DFT results

Compound	Symmetry	System	Theory	Remark	Result
ordered BaGa1.5Al0.5	No. 69	K(Ba) (next to 4 Al and 8 Ga), 1/8 substitution	PBEsol	-	substitution energy 1.34 eV
LaAl4	No. 139	V(Al)^{0} (5-fold site), La-rich case, periodic cell with 25 atoms	LDA	doubtful: it includes the strain energy of another functional's geometry	defect formation energy 0.13 eV